Calculated properties

Within optB86b-vdW on r²SCAN geometries, Li diffusion by exchange with a vacancy in niobium disilicide (NbSi2) [P6222, no. 180] (on Si's site, paired with a vacancy of Si) (remark: not checked against measurements) is found to have a vacancy–solute binding energy, positive for attraction of 0.01 eV.